DFT results

compound  symmetry  case  theory  remark  result
silicon dangling bond with two N neighbors and one O neighbor, near the interface between Si(001) and Si2N2O  -  3.5 Å into the amorphous Si2N2O from interface 1, total charge 0, reaction: Si• + HCl → Si-Cl + H  hybrid DFT (HSE06)  one path at one site in one model; an end point may not be fully relaxed; the products have a lower arrangement; not checked against measurements  energy of the final state relative to the neutral dangling bond alone and HCl in the gas 1.40 eV
a CuInP2S6-type monolayer of CuInP2S6  -  at -2% biaxial strain, uniform polarization reversal at fixed lattice  DFT (LDA)  not checked against measurements  switching barrier 151.96 meV per 10-atom cell
perovskite CaTiO3 with 1 Mg and 2 Ta both substituting for Ti per 8 formula units  -  lowest-energy configuration found, zero stress, space group P1, pseudocubic axes a ≤ b ≤ c, single-domain response at 0 K and constant strain  r2SCAN+rVV10 with PBEsol's Born charges and ε∞  this method missed its lab check; the cell is polar, so this may be a frozen ferroelectric's response; r2SCAN+rVV10 overestimates undoped CaTiO3's permittivity  lowest principal static permittivity 54.0; middle principal static permittivity 129; highest principal static permittivity 166
cluster of 5 Mn atoms on Ru(0001)  -  unreacted adsorbed state  DFT (PBEsol)  the same calculation in r2SCAN+rVV10 missed its lab check  energy of the heaped or upright form less the flat-lying form 1.43 eV
HfF4 adsorbed on W(110)-(2×1)-O with 0.5 ML O in threefold hollows  -  molecular adsorption, coverage 0.88 nm⁻²  rev-vdW-DF2  -  shortest bond from adsorbate Hf to surface O 2.28 Å
gaseous CrO2(NH2)2  -  name: diamidodioxochromium  ωB97M-V//ωB97X-D3(BJ)  not checked against measurements; the double hybrid and the other functionals disagree; a structure keeps a stray imaginary mode; spin-contaminated  vertical ionization energy 9.39 eV; adiabatic ionization energy 9.21 eV
MgCl2(10-14) slab  -  reaction Mg(NH2)2* → Mg vacancy + Mg(NH2)2(g) at a top Mg atom (originally bonded to 5 Cl), 1.56 nm² surface cell  rev-vdW-DF2//r2SCAN+rVV10  not checked against measurements  desorption energy of the etch product 4.06 eV
gas-phase ligand-exchange reaction WOF4 + Zn(C2H5)2 → WO(C2H5)F3 + Zn(C2H5)F  -  -  transition-state theory with Eckart tunneling on ωB97M-V//ωB97X-D3(BJ) (ωB97X-V for some structures)  not checked against measurements  log10 of the rate constant in cm³ molecule⁻¹ s⁻¹ (100 °C, high-pressure limit) -17.6; log10 of the rate constant in cm³ molecule⁻¹ s⁻¹ (200 °C, high-pressure limit) -17.2; log10 of the rate constant in cm³ molecule⁻¹ s⁻¹ (300 °C, high-pressure limit) -16.9; log10 of the rate constant in cm³ molecule⁻¹ s⁻¹ (400 °C, high-pressure limit) -16.6
AlF2(ads) → AlF(ads) + F(ads) on CoAl(110) with mixed Al/Co termination  -  -  RPBE//rev-vdW-DF2  this method puts whole depositions too far uphill  reaction energy (each species adsorbed separately) 0.60 eV
isolated neutral Sc–Br atom pair  -  energies in the center-of-mass system, classical scattering by the repulsive branch of the lowest state identified  scalar-relativistic PBE0  not checked against measurements  momentum-transfer cross section (at 100 eV) 4.13 Å²; momentum-transfer cross section (at 300 eV) 2.45 Å²; momentum-transfer cross section (at 1000 eV) 1.20 Å²; momentum-transfer cross section (at 3000 eV) 0.587 Å²
a-In2O3  -  In atom (bonded to 4 O; to 5 O without the defect; 2.92 Å from the defect) at interstitial H (charge -1; as H on metal; nearest metals In at 1.9 Å, In at 2.0 Å, In at 2.9 Å, In at 3.1 Å and In at 3.1 Å)  HSE06 on r2SCAN geometries  such values missed their lab check, which had only other elements; a learned potential made the glass; usually not the lowest form at this charge; the sign means little, as η is near 1  quadrupole coupling C_Q of ¹¹⁵In -121 MHz
vacancy-compensated Ba-doped Pca2₁ ZrO2, Ba on 9.38% of cation sites and vacancies on 4.69% of O sites  -  0 GPa, one Zr29Ba3O61 quasirandom supercell, lowest of the unconstrained ferroelectric switching paths found, 32 formula units  HSE06 on r2SCAN+rVV10 geometries  not checked against measurements; the polar phase is strongly distorted; the saddle is unconfirmed  switching barrier 28.7 meV per formula unit
m-HfO2  -  tellurium-for-oxygen substitution (Te_O), at the O site with 3 Hf neighbors (average distance 2.08 Å), spin moment 0 μB in the +2 charge state and 1 μB in the +1 charge state  hybrid DFT (HSE06)  it has rearranged away from the named sites; one charge is never the lowest (negative U)  transition level above valence band (+2/+1) 3.13 eV; transition level below conduction band (+2/+1) 2.59 eV
the gas-phase dissociative ionization e⁻ + GaCl2(NMe3) → GaCl(NMe3)⁺ + Cl + 2 e⁻  -  -  r2SCAN-D4//ωB97X-D3(BJ)  not checked against measurements  thermochemical threshold energy at 0 K 10.39 eV
non-crystalline In–Ga–Zn oxide with [In]:[Ga]:[Zn] = 1:2:1  -  interstitial H (charge 0; as H on metal; nearest metals Zn at 1.8 Å, Ga at 2.2 Å, In at 3.2 Å, In at 3.3 Å and Ga at 3.3 Å)  DFT (r2SCAN)  not checked against measurements; a learned potential made the glass; the structure isn't a minimum in HSE06; this form is never the stable one in HSE06  standard deviation of the whole ESR pattern from In, Ga and H hyperfine splittings 18.7 mT; standard deviation of the whole ESR pattern from In, Ga and H hyperfine splittings (without the nucleus that adds most) 6.3 mT; participation ratio of the spin (as a share of a cell of about 170 atoms) 0.026
gas-phase dissociative electron attachment e⁻ + Ta(NtBu)H → TaH + NtBu⁻  -  -  CCSD(T)//ωB97X-D3(BJ)  not checked against measurements; a ground state's spin is unsure; lacks the spin-orbit correction  thermochemical threshold energy at 0 K 5.96 eV
beta-Si3N4  P63/m  interstitial Pt, charge +1, spin 1/2, about Ci symmetry, nucleus: Si with 4 N at 1.73 to 1.78 Å, 3.45 Å from the atom with the most spin, mean of 4 alike  hybrid DFT (HSE06)  -  net spin on the atom (in its Voronoi cell) 0.003 electrons; net d spin on the atom (in its PAW sphere) 0.001 electrons
α-cristobalite SiO2(101) slab with single (Q3) silanols at a coverage of 4.9 nm⁻²  -  N atom (in C6H19HfInN3O2; bonded to 2 C, Hf and In) of the adsorbed product of the step In-O-H* + Hf(NMe2)4 → In-O-Hf(NMe2)3* + HNMe2 (earlier: InMe3 binds at O-H and loses Me as CH4, then H2O replaces the grafted group's Me with OH, releasing CH4 (twice)), surface coverage 0.61 nm⁻²  r2SCAN+rVV10  the product may have lower forms  shortest bond length N-C 1.47 Å; longest bond length N-C 1.48 Å; bond length N-Hf 2.16 Å; bond length N-In 2.33 Å; height above the adsorbate-free surface's top heavy atom 2.5 Å
clean (110) surface of molybdenum  -  reaction C4H10N* → C4H8 + NH2* at a full inhibitor layer of butylamine (bound by BuNH2 → C4H10N* + ½ H2; 5.9 per nm²), 1.54 nm² supercell  transition-state theory on optB88-vdW//r2SCAN+rVV10  r2SCAN+rVV10 missed its lab check on layers' densities and losses; a lower path may exist; the loss may only thin the layer; with estimated vibrations  log10 of the net rate per site in s⁻¹, ignoring competing reactions (150 °C) -4.4; log10 of the net rate per site in s⁻¹, ignoring competing reactions (250 °C) -0.6; log10 of the net rate per site in s⁻¹, ignoring competing reactions (350 °C) 1.8; log10 of the net rate per site in s⁻¹, ignoring competing reactions (450 °C) 3.5
gaseous MoCl3(NH2)  -  name: amidotrichloromolybdenum  B2GP-PLYP-D3(BJ)//ωB97X-D3(BJ)  the singlet is spin-contaminated, so the true gap is probably about twice this  electronic energy of the singlet relative to the triplet 0.29 eV
atomic Cl adsorbed on Ni/Si-terminated NiSi(010) (axes b < a < c)  -  -  rev-vdW-DF2  -  zero-point energy change on adsorption 0.03 eV; net Bader charge on the adsorbate -0.74 e; work function change on adsorption (one adsorbate per 1.16 nm²) 0.14 eV; highest harmonic wavenumber of the adsorbate 303 cm-1
free-standing (001)-oriented anatase TiO2 film (I41/amd, 6 cation layers thick)  -  2×2 cell, with 1 × (O replaced by 2 Cl) on each face per 57 Å² cell  r2SCAN+rVV10  not checked against measurements  effective coordination number in cation layer 1 (counted from the surface, mean of both faces) 4.5; effective coordination number in cation layer 2 (counted from the surface, mean of both faces) 5.9; effective coordination number in cation layer 3 (counted from the surface, mean of both faces) 6.0
MgO  #225  primary knock-on oxygen atom, one 27.1 eV recoil event along [-0.73 -0.14 -1] in a 184-atom cell at 0 K, 6-fold coordinated by Mg, launched 37° from the vector to a bonded neighbour, initial line of flight passing 0.6 Å from the O atom 2.9 Å ahead  r2SCAN molecular dynamics  -  kinetic energy of the struck atom (at 28.47 fs) 1.83 eV; kinetic energy of the struck atom (at 42.75 fs) 1.23 eV; kinetic energy of the struck atom (at 63.63 fs) 0.32 eV; kinetic energy of the struck atom (at 93.4 fs) 0.97 eV; kinetic energy of the struck atom (at 138.93 fs) 0.64 eV
orthorhombic (Pca2_1) Hf0.5Zr0.5O2(001) ferroelectric capacitor with Mo(110) electrodes at zero bias  -  8 cation planes thick, ordered alloy, bcc Mo strained to fit the film, abrupt single-domain model, polarization counted from cubic fluorite, polarized from bottom to top, with one O moved from the film's outermost layer into the electrode at the top interface, one per 79 Å², neutral cell  PBEsol on r2SCAN+rVV10 geometries  not checked against measurements; an unfinished lab check has two electrodes in the wrong order  energy to move that O into the electrode 2.34 eV